Computed values

DFT-HSE06 run on Ag4Hf2S4TeSe (Cm, monoclinic) finished: average volume per atom = 24.4 Å³/atom
DFT-r2SCAN run on V2Fe3Si (P6_3/mmc, hexagonal) finished: average volume per atom = 11.9 Å³/atom
DFT-PBEsol run on Ti6CN2O3 (C2/m, monoclinic) finished: average volume per atom = 9.6 Å³/atom
SOGGA run on Mn3ReAl2 (Amm2, orthorhombic) finished: average volume per atom = 12.0 Å³/atom
MACE-MPA-0 (machine-learned potential) run on ordered In0.5Ga0.5P (Cmmm, orthorhombic) finished: average volume per atom = 24.9 Å³/atom
PET-OMat-S+D3(BJ) (machine-learned potential) run on Cs3Ag3P2 (R-3m, rhombohedral) finished: average volume per atom = 31.1 Å³/atom
MACE-MPA-0+D3(BJ) (machine-learned potential) run on ZnSnO3 (Pnc2, orthorhombic) finished: average volume per atom = 11.3 Å³/atom
DFT-PBEsol run on Sc4TiO4Se4 (C2/m, monoclinic) finished: average volume per atom = 16.1 Å³/atom
HSE06+D3 run on InSe2 (C2/m, monoclinic) finished: average volume per atom = 26.3 Å³/atom
DFT-r2SCAN run on MgPbSSe (P-6m2, hexagonal) finished: average volume per atom = 23.5 Å³/atom
DFT-r2SCAN run on InGaAsP (P1, triclinic) finished: average volume per atom = 25.4 Å³/atom
MACE-MPA-0 (machine-learned potential) run on MnFe5Pt2Ni8 (P1, triclinic) finished: average volume per atom = 12.1 Å³/atom
DFT-PBEsol run on BaCu2InSe2S2 (Fmm2, orthorhombic) finished: average volume per atom = 23.0 Å³/atom
PET-OMAD-S (machine-learned potential) run on Ba2Y2Te3SeH2 (Fmmm) finished: average volume per atom = 29.0 Å³/atom
PET-OMat-S (machine-learned potential) run on V4W (R-3m, rhombohedral) finished: average volume per atom = 14.0 Å³/atom
BEEF-vdW run on Ir4Sn3Pb (Imm2, orthorhombic) finished: average volume per atom = 20.7 Å³/atom
PET-MAD-S 1.6 (machine-learned potential) run on Ir3Pt (P4/mmm) finished: average volume per atom = 14.5 Å³/atom
SevenNet-l3i5 (machine-learned potential) run on SrAgF4 (I4/mcm) finished: average volume per atom = 16.1 Å³/atom
MACE-MPA-0 (machine-learned potential) run on FeZn2 (I4/mmm, tetragonal) finished: average volume per atom = 13.2 Å³/atom
DFT-r2SCAN run on BaMgS2O8 (R-3, rhombohedral) finished: average volume per atom = 12.6 Å³/atom
rVV10 run on TeAsI (P2_1/m, monoclinic) finished: average volume per atom = 33.8 Å³/atom
DFT-HSE06 run on NiIrCu12 (P-1, triclinic) finished: average volume per atom = 12.0 Å³/atom
EAM (force field) run on Ta4Pd (P-1, triclinic) finished: average volume per atom = 17.9 Å³/atom
WC run on ScPdSn (P-62m, hexagonal) finished: average volume per atom = 19.0 Å³/atom